{"compound": "Cm(IO3)3", "space_group": "P21/c", "method": "r2SCAN", "volume [Å3/atom]": 16.0}
{"compound": "LaRuGeO", "space_group": "P4/nmm", "method": "r²SCAN+rVV10", "L* value": 65, "a* value": -9, "CIE 1976 b* coordinate": 3, "C*_ab": 9}
{"compound": "Rb3HoY2Te6", "space_group": "C2/m", "method": "r²SCAN+rVV10", "b-axis hole effective mass [m_e]": 0.38, "hole effective mass along a [m_e]": 0.38, "out-of-plane hole effective mass (⊥ ab) [m_e]": 2.6}
{"compound": "LaPtCuGa2", "space_group": "P4/nmm", "method": "r2SCAN", "imaginary part of the interband dielectric function at 0.5 eV": 87, "imaginary part of the interband dielectric function at 0.75 eV": 46, "imaginary part of the interband dielectric function at 1 eV": 30, "imaginary part of the interband dielectric function at 1.25 eV": 22, "imaginary part of the interband dielectric function at 1.5 eV": 23, "imaginary part of the interband dielectric function at 2 eV": 17}
{"compound": "Tl2ScSbTe4", "space_group": "P2/m", "method": "HSE06", "computed band gap E_g [eV]": 0.43}
{"compound": "Ni4AmO8", "space_group": "C2/m", "method": "r²SCAN+U shifted to the HSE06 gap", "computed absorption onset relative to the band gap [eV]": 0.12, "lowest photon energy with direct absorption coefficient α_dir ≥ 10 μm⁻¹ [eV]": 1.89, "coefficient of direct absorption for 589 nm light [per μm]": 22, "ideal solar cell efficiency for a 0.5 μm thick absorber with direct absorption only [%]": 26.3}
{"compound": "Sr2Fe2(PO4)3F2", "space_group": "P-1", "method": "r²SCAN+U", "F 2p PDOS per atom integrated over occupied states": 5.8, "F 2p-band center vs. VBM (occupied states) [eV]": -2.90}
{"compound": "PdPtAu", "space_group": "C2/m", "method": "r2SCAN", "Pt–Pt nearest-neighbor distance [Å]": 2.75, "Pd–Pd nearest-neighbor distance [Å]": 2.77, "Au–Au nearest-neighbor distance [Å]": 2.79}
{"compound": "Ta3SiC", "space_group": "Cmcm", "method": "r2SCAN", "volume [Å3/atom]": 14.2}
{"compound": "Ca4Sb2S", "space_group": "I4/mmm", "method": "r²SCAN+rVV10", "Sb 5s PDOS per atom integrated over occupied states": 1.8, "Sb 5s-band center vs. VBM (occupied states) [eV]": -8.31, "Sb 5p PDOS per atom integrated over occupied states": 4.9, "Sb 5p-band center vs. VBM (occupied states) [eV]": -1.40, "S 3p PDOS per atom integrated over occupied states": 5.4, "S 3p-band center vs. VBM (occupied states) [eV]": -4.23}
{"compound": "BaAg2SbTe4", "space_group": "I222", "method": "r²SCAN+rVV10", "imaginary part of the interband dielectric function at 0.5 eV": 4.1, "imaginary part of the interband dielectric function at 0.75 eV": 3.9, "imaginary part of the interband dielectric function at 1 eV": 7.5, "imaginary part of the interband dielectric function at 1.25 eV": 7.4, "imaginary part of the interband dielectric function at 1.5 eV": 11, "imaginary part of the interband dielectric function at 2 eV": 9.8}
{"compound": "Ni3PtAl4", "space_group": "R3", "method": "r2SCAN", "reflectance at 450 nm [%]": 50, "reflectance at 550 nm [%]": 47, "reflectance at 633 nm [%]": 44, "reflectance at 650 nm [%]": 44}